r²SCAN+SOC + Boltzmann transport with a constant mean free path run on YNi₄B [P6/mmm], r²SCAN geometry (remark: the same calculation in r2SCAN missed its lab check; so anisotropic that a polycrystal's value can lie far from the mean) finished: apparent carrier density from the size of the mean Hall coefficient at 295 K = 15.4 ×10²² cm⁻³, Hall mobility at 295 K per nm of mean free path = 0.255 cm²/(V s)
r²SCAN + Boltzmann transport with a constant mean free path run on BaIr₂Si₂ [P2₁/c], r2SCAN-optimized geometry with lattice parameters b < c < a (remark: this method missed its lab check; the bands' parts of the mean Hall coefficient nearly cancel, so unequal scattering could change even its sign; so anisotropic that a polycrystal's value can lie far from the mean) finished: apparent carrier density from the size of the mean Hall coefficient at 295 K = 1.90 ×10²² cm⁻³, Hall mobility at 295 K per nm of mean free path = 0.925 cm²/(V s)
HSE06 + Boltzmann transport with a constant mean free path run on LuNiSn [Pnma], r2SCAN structure, axes b < a < c (remark: the same calculation in r2SCAN missed its lab check) finished: apparent carrier density from the size of the mean Hall coefficient at 295 K = 3.19 ×10²² cm⁻³, Hall mobility at 295 K per nm of mean free path = 1.14 cm²/(V s)
LAK + Boltzmann transport with a constant mean free path run on TaNiGe [Pnma], r2SCAN structure, axes b < a < c (remark: the same calculation in r2SCAN missed its lab check) finished: apparent carrier density from the size of the mean Hall coefficient at 295 K = 2.69 ×10²² cm⁻³, Hall mobility at 295 K per nm of mean free path = 1.21 cm²/(V s)
r²SCAN + Boltzmann transport with a constant mean free path run on LaCu₂Ge₂ [I4/mmm], r²SCAN geometry (remark: this method missed its lab check) finished: apparent carrier density from the size of the mean Hall coefficient at 295 K = 1.77 ×10²² cm⁻³, Hall mobility at 295 K per nm of mean free path = 2.26 cm²/(V s)
PBEsol + Boltzmann transport with a constant mean free path run on BaAl₂Si₂ [I4/mmm], r²SCAN geometry (remark: the same calculation in r2SCAN missed its lab check) finished: apparent carrier density from the size of the mean Hall coefficient at 295 K = 0.762 ×10²² cm⁻³, Hall mobility at 295 K per nm of mean free path = 2.57 cm²/(V s)
r²SCAN+SOC + Boltzmann transport with a constant mean free path run on CsCl-type LaAg [Pm3̄m], r²SCAN geometry (remark: the same calculation in r2SCAN missed its lab check; the lattice has imaginary phonons at 295 K in one or more functionals) finished: apparent carrier density from the size of the mean Hall coefficient at 295 K = 4.44 ×10²² cm⁻³, Hall mobility at 295 K per nm of mean free path = 1.15 cm²/(V s)
r²SCAN + Boltzmann transport with a constant mean free path run on B2 ScAu, r²SCAN geometry (remark: this method missed its lab check; the lattice has imaginary phonons at 295 K in one or more functionals) finished: apparent carrier density from the size of the mean Hall coefficient at 295 K = 10.7 ×10²² cm⁻³, Hall mobility at 295 K per nm of mean free path = 0.604 cm²/(V s)
PBEsol + Boltzmann transport with a constant mean free path run on K₂Cu₅Te₅ [Cmcm], structure optimized with r2SCAN, axes chosen so that c > b > a (remark: the same calculation in r2SCAN missed its lab check; without dispersion, so weakly bound layers or chains may lie too far apart; may not be converged; so anisotropic that a polycrystal's value can lie far from the mean; numerically unsure, as it hardly conducts in one direction) finished: apparent carrier density from the size of the mean Hall coefficient at 295 K = 0.0644 ×10²² cm⁻³
HSE06 + Boltzmann transport with a constant mean free path run on alpha-WB [I41/amd], r2SCAN structure (remark: the same calculation in r2SCAN missed its lab check) finished: apparent carrier density from the size of the mean Hall coefficient at 295 K = 5.94 ×10²² cm⁻³, Hall mobility at 295 K per nm of mean free path = 0.984 cm²/(V s)
PBEsol + Boltzmann transport with a constant mean free path run on LiPdAl₂ [Fm3̄m], r²SCAN geometry (remark: the same calculation in r2SCAN missed its lab check) finished: apparent carrier density from the size of the mean Hall coefficient at 295 K = 2.75 ×10²² cm⁻³, Hall mobility at 295 K per nm of mean free path = 2.11 cm²/(V s)
r²SCAN+SOC + Boltzmann transport with a constant mean free path run on Ni₅Ga₃ [Cmmm], relaxed using the r2SCAN functional, c the shortest axis and b the longest (remark: the same calculation in r2SCAN missed its lab check) finished: apparent carrier density from the size of the mean Hall coefficient at 295 K = 3.04 ×10²² cm⁻³, Hall mobility at 295 K per nm of mean free path = 1.58 cm²/(V s)
r²SCAN + Boltzmann transport with a constant mean free path run on Zr₂SnC MAX phase, r²SCAN geometry (remark: this method missed its lab check) finished: apparent carrier density from the size of the mean Hall coefficient at 295 K = 3.57 ×10²² cm⁻³, Hall mobility at 295 K per nm of mean free path = 1.19 cm²/(V s)
r²SCAN + Boltzmann transport with a constant mean free path run on WNi4 [I4/m], r2SCAN structure (remark: this method missed its lab check) finished: apparent carrier density from the size of the mean Hall coefficient at 295 K = 6.10 ×10²² cm⁻³, Hall mobility at 295 K per nm of mean free path = 0.844 cm²/(V s)
r²SCAN+SOC + Boltzmann transport with a constant mean free path run on HfRuGe [P-62m], r2SCAN structure (remark: the same calculation in r2SCAN missed its lab check; so anisotropic that a polycrystal's value can lie far from the mean) finished: apparent carrier density from the size of the mean Hall coefficient at 295 K = 0.716 ×10²² cm⁻³
PBEsol + Boltzmann transport with a constant mean free path run on ScRh3C [Pm-3m], r2SCAN structure (remark: the same calculation in r2SCAN missed its lab check; its Fermi surface is small, so slight doping could change this greatly) finished: apparent carrier density from the size of the mean Hall coefficient at 295 K = 0.321 ×10²² cm⁻³, Hall mobility at 295 K per nm of mean free path = 1.23 cm²/(V s)
r²SCAN+SOC + Boltzmann transport with a constant mean free path run on D024 HfPd₃, r²SCAN geometry (remark: the same calculation in r2SCAN missed its lab check) finished: apparent carrier density from the size of the mean Hall coefficient at 295 K = 2.01 ×10²² cm⁻³, Hall mobility at 295 K per nm of mean free path = 0.800 cm²/(V s)
LAK + Boltzmann transport with a constant mean free path run on Y3GaC [Pm-3m], r2SCAN structure (remark: the same calculation in r2SCAN missed its lab check; its Fermi surface is small, so slight doping could change this greatly) finished: apparent carrier density from the size of the mean Hall coefficient at 295 K = 0.0375 ×10²² cm⁻³, Hall mobility at 295 K per nm of mean free path = 6.95 cm²/(V s)
r²SCAN + Boltzmann transport with a constant mean free path run on LaPd₂Sb₂ [P4/nmm], r²SCAN geometry (remark: this method missed its lab check) finished: apparent carrier density from the size of the mean Hall coefficient at 295 K = 2.38 ×10²² cm⁻³, Hall mobility at 295 K per nm of mean free path = 1.22 cm²/(V s)
r²SCAN + Boltzmann transport with a constant mean free path run on YRh₂Si [P6₃/mmc], r²SCAN geometry (remark: this method missed its lab check; the bands' parts of the mean Hall coefficient nearly cancel, so unequal scattering could change even its sign; so anisotropic that a polycrystal's value can lie far from the mean) finished: apparent carrier density from the size of the mean Hall coefficient at 295 K = 7.33 ×10²² cm⁻³, Hall mobility at 295 K per nm of mean free path = 0.339 cm²/(V s)
r²SCAN+SOC + Boltzmann transport with a constant mean free path run on C14 Laves phase KAu2 [P63/mmc], r2SCAN structure (remark: the same calculation in r2SCAN missed its lab check) finished: apparent carrier density from the size of the mean Hall coefficient at 295 K = 2.96 ×10²² cm⁻³, Hall mobility at 295 K per nm of mean free path = 1.01 cm²/(V s)